Simulation summary

compound	space group	functional	remark	formation enthalpy [eV per atom]
Hf4Se3S5	Cm	LDA	doubtful: it includes the strain energy of another functional's geometry	-1.6
hexagonal Hf$_3$Rh$_3$Si$_2$Ge	P$\bar{6}$	PBEsol	-	-1.0